## cubic CrMn<sub>2</sub>Co (Fm-3m), Ni on the Co site (NiCo), 1 in every 8 substituted
r2SCAN results
remark: doubtful
unit cell dimension a: 5.892 Å
avg. dopant–NN distance (8 neighbors): 2.570 Å
atomic volume change ΔΩ/Ω<sub>0</sub>: 0.616 %